Calculated properties

Calculations on the (110) surface of LaSc5Zn4 (P4/mmm) (4.7 Å film) with hybrid DFT (HSE06) yield an electronic DOS in a window of about ±0.2 eV centered on the Fermi energy of 0.877 states/eV per atom. With sX-LDA, we obtain for a 2D slab of monoclinic Bi2Sb2STe5 (P2/m) (2-layer stack) a computed electronic band gap of 0.66 eV. With DFT-PBEsol, we obtain for a Pt_Ge center in chalcopyrite zinc germanium arsenide (substitution level 1/8) a substitution energy E_sub of 0.77 eV. With GW (G0W0 from r2SCAN), we obtain for hexagonal ZnMgSSe (P63mc) a computed maximum gap around the Fermi energy of 3.537 eV and a computed energy of the lowest unoccupied state relative to the highest occupied state of 3.537 eV.